monoclinic GaAl3N4 (Pm, #6) by Meep, on r2SCAN with the gap of HSE06 → wire-grid polarisation extinction ratio for 193 nm light 7.3 dB, WGP transmittance at 193 nm 56 %
tetragonal Tl2HgSnTe4 (I-42m, #121), temperature: 300, mass of: Tl, mass: 85.5 by Boltzmann equation in r2SCAN+rVV10, with Tl's mass set to 85.5 → orientation-averaged phonon thermal conductivity at 300 K from the Boltzmann transport equation using r²SCAN and a modified mass for one element 0.39 W/mK, lattice thermal conductivity along the most conductive direction at 300 K (BTE, r2SCAN, atomic mass of one element changed) 0.53 W/mK, κ_lat along the lowest-conductivity axis (T = 300 K, BTE, r²SCAN, mass of one atomic species changed) 0.32 W/mK, κ_lat anisotropy ratio (max/min) at 300 K from the r2SCAN phonon BTE with mass substitution on a single element 1.67, isotopically pure average lattice thermal conductivity at 300 K (r2SCAN, BTE, one element's mass changed) 0.39 W/mK, mean relative phonon linewidth at 300 K (BTE, r2SCAN, one element's mass changed) 7.42 %
tetragonal Ca4Hg3Bi (114) (I4/mmm, #139) by r2SCAN meta-GGA → surface energy σ 0.63 J/m²
In4Se3S (Cm), temperature: 300, bands: hse06, carriers: electrons, doping: 19 by perturbation theory (r2SCAN) → ion-clamped dielectric constant passed to AMSET 7.0
hexagonal Zr5Si3N (0001) (P6_3/mcm, #193) by r2SCAN meta-GGA → work function 3.24 eV
monoclinic Ca2W3O8 (110) (Cm, #8) by r2SCAN+rVV10 → surface energy σ 1.38 J/m²
HgP2 (P63/mmc) by r2SCAN+rVV10 → G-modulus 19 GPa, elastic modulus 47 GPa
monoclinic Cs2Zn3F8 (C2/m, #12) by HSE06 hybrid DFT → net spin moment 0.00 μB per atom
HgBe2Te3 (Cc) by r2SCAN's bands fitted to HSE06's (with spin-orbit coupling) → energy gap E_g of the band structure used, at the HSE06+SOC level 1.84 eV
wurtzite-stannite Cu2ZnSiSe4 by a fit to the RPA's screening (on r2SCAN's bands) → screening parameter μ 1.25 Å⁻¹
rhombohedral Sc6MoO12 (R-3, #148) by r2SCAN meta-GGA → net spin moment 0.00 μB per atom
In3VO6 (R3) by r2SCAN+U → heat of formation -2.04 eV/atom